DFT results

TlGaTe2 [I4/mcm] / PBEsol / formation energy from the elements -0.33 eV per atom